HSE06 predicts that a (100)-oriented surface of TaRuCo₂ [I4/mmm] (slab thickness = 3.7 Å) (remark: doubtful: it includes the strain energy of another functional's geometry) has a γ_surf of 1.85 J m-2. TPSS gives ScSCl [Pmmn] a calculated E_gap of 2.17 eV. PBEsol gives P substituting for Se in a sheet of Nb2WS4Se2 (1 in 8) a substitution energy of 1.58 eV. r2SCAN gives a (110) film of Cs2NaScH6 (about 9 Å thick) an electron affinity (EA) of 2.12 eV. HSE06 gives Ge substituting for Ga in CrGaF4 [C2/c] (1 in 6) (remark: doubtful: the run may have ended in a false, metastable or unconverged electronic or spin state) a calculated widest gap in the density of states around EF of 2.431 eV, a calculated energy gap between occupied and unoccupied states of 2.431 eV and a largest on-site spin moment of 3.678 μB. r2SCAN predicts that a (101)-oriented surface of ordered NiGa₀.₈Al₀.₂ [P4/mmm] (slab thickness = 8.5 Å) has a vacuum work function of 4.66 eV. HSE06 predicts that a neutral Cu interstitial in BaMnS2O8 [R-3] (36-atom cell) has a calculated widest gap in the density of states around EF of 2.934 eV, a calculated energy gap between occupied and unoccupied states of 1.605 eV, a total magnetization of the cell of 14 μB and a largest on-site spin moment of 4.460 μB. r²SCAN+D3(BJ)-ATM predicts that SrCu3Ge2 [C2/m] has an electronic density of states near the Fermi level (within about 0.4 eV) of 0.383 states/eV per atom. OFR2 gives a neutral missing platinum atom (VPt) in MgPt₂Ga [P6₃/mmc] (32-atom supercell, referenced to the pure elements) (remark: doubtful: it includes the strain energy of another functional's geometry) a ΔEf of 1.32 eV. PBEsol predicts that the (001) surface of RuGeSi [P4/nmm] (5.4 Å film) has an electronic density of states near the Fermi level (within about 0.2 eV) of 0.522 states/eV per atom. PBEsol predicts that the (10-10) surface of Ta2Fe3Ga [P63/mmc] (8.3 Å film) has a total magnetic moment per atom of 0.71 μ_B/atom. LDA predicts that a ruthenium substitutional on tantalum (RuTa) (site 1 of 3) in Ta₃Nb₂C₂N₃ [P3m1] (1-in-12 replacement) (remark: doubtful: it includes the strain energy of another functional's geometry) has a substitution energy of 1.37 eV. r²SCAN+SOC predicts that a bromine substitutional on tellurium (BrTe) in Cu₂CdGeSe₂Te₂ [Fmm2] (1-in-8 replacement) (remark: doubtful: it includes the strain energy of another functional's geometry) has a substitution energy of -0.06 eV. mTASK gives ordered PtSe₁.₅Te₀.₅ [C2/m] a calculated E_gap of 0.00 eV. HSE06 gives a chromium substitutional on indium (CrIn) (11-fold site) in Ni₂In₃ [P-3m1] (1-in-18 replacement) an electronic density of states near the Fermi level (within about 0.4 eV) of 0.295 states/eV per atom, a near-EF spin polarization of 3.29 %, a total magnetization of the cell of 4.726 μB and a largest on-site spin moment of 3.961 μB. PBEsol predicts that aluminum vanadate [C2/m] (remark: without LO-TO splitting) has a highest optical phonon frequency at Γ of 972 cm-1. r²SCAN+rVV10 predicts that a (010)-oriented surface of Pt₆Ni₅P [Immm] (slab thickness = 10.4 Å) has a vacuum work function of 5.29 eV. rMS-RPBEl gives a neutral missing barium atom (VBa) in ordered Ba₀.₅Sr₀.₅Mg₂ [F-43m] (cell size N_atoms = 24) an electronic density of states near the Fermi level (within about 0.4 eV) of 0.816 states/eV per atom. r2SCAN gives neutral antisite thallium on the tellurium sublattice (TlTe) (8-fold site) in Tl₅Te₃ [I4/mcm] (32-atom supercell, Tl-rich conditions) a ΔEf of -0.36 eV. r2SCAN predicts that Au2Cu3 [R-3m] has an electronic density of states near the Fermi level (within about 0.4 eV) of 0.280 states/eV per atom. SCAN+rVV10 predicts that the (110) surface of VAlO3 [P21/m] (10.4 Å film) (remark: not the ground state) has an electron affinity (EA) of 4.03 eV. PBEsol gives YNiGa [Pnma] an electronic density of states near the Fermi level (within about 0.4 eV) of 0.668 states/eV per atom. PBEsol gives TiCu₂ [P6/mmm] an electronic density of states near the Fermi level (within about 0.2 eV) of 0.699 states/eV per atom, a ⟨vF⟩ of 4.098 10⁵ m/s, a modulus of rigidity (Hill average) of 65.20 GPa, an E_Hill of 171.4 GPa, an elastic stiffness c11 of 280.6 GPa and an elastic stiffness c12 of 120.6 GPa. r2SCAN predicts that W₆Ag [C2/m] has a volume per atom of 16.1 Å³ per atom.